Calculated properties

crystal  symmetry  system  lab value  functional  remark  result
In2B2N3P  P3m1  -  -  DFT (PBEsol)  -  volume per atom 12.1 Å^3/atom
RuCoVSi6  I4mm  -  -  MACE-MPA-0 (machine-learned potential)  -  heat of formation -0.27 eV/atom
Ta2NbC3  P-3m1  -  -  r2SCAN meta-GGA  -  heat of formation -0.73 eV/atom
TiAl  P-6m2  +2% biaxial strain in the (0001) plane, other dimensions held  unstrained TiAl (phase not stated): band gap = 0 eV (metallic, no gap)  LAK  -  calculated band-gap energy 0.00 eV
RuCoNi2Al5  Pmm2  at p = 16 GPa  -  r2SCAN meta-GGA  doubtful  largest single-site spin moment (m_max) 1.540 Bohr magnetons
Sc2Ru2AsP  P-6  -  -  DFT (PBEsol)  -  DOS within ~0.4 eV of EF 0.394 states/eV per atom
TiSiC2  P63mc  -  -  DFT (PBEsol)  -  crystallographic density Dx 3.580 g/cm^3; average nearest-neighbor distance 1.922 Å; cell parameter a 3.191 Å; c-axis length 21.04 Å; mean distance d_avg of the 4 nearest atoms from the Ti site 2.007 Å
TiSi2O6  C2  biaxially strained by +1.5% in the (001) plane, cell otherwise fixed  -  rigid-ion Morse (force field)  -  frequency of the lowest Γ-point optical mode (negative values denote imaginary frequencies) 107.0 1/cm
tetragonal CsO2  -  (001) in-plane biaxial strain of -1%  -  DFT-LDA  -  DOS within ~0.2 eV of EF 2.077 states/eV per atom; mean carrier speed at the Fermi energy 1.106 10⁵ m/s; ΔE vs. the undeformed cell 1.049 meV per atom; mean in-plane stress σ∥ (positive = tensile) -0.879 GPa
MgHgSe2  P3m1  -2.25% uniaxial strain along [1-100]  -  SevenNet-l3i5 (machine-learned potential)  -  ΔE vs. the undeformed cell 1.825 meV per atom; σ (uniaxial, tension positive) -0.875 GPa
ZnSnN2  P3m1  -  -  DFT (PBEsol)  without LO-TO splitting  ω_max(Γ) 622 1/cm
Hf2ZrTiO8  I-4  -  -  DFT (PBEsol)  -  volume per atom 10.8 Å^3/atom
MnFe2  Cmmm  (001) in-plane biaxial strain of +1.5%  -  revPBE  -  total magnetic moment per atom 1.80 Bohr magnetons per atom
NiCu  Amm2  -  -  LAK  doubtful  DOS within ~0.4 eV of EF 0.850 states/eV per atom
InC  Fm-3m  -  -  DFT-LDA  -  volume per atom 13.3 Å^3/atom
1T-PtSe2  P-3m1  -  -  rev-vdW-DF2  -  frequency of the lowest Γ-point optical mode (negative values denote imaginary frequencies) 163.7 1/cm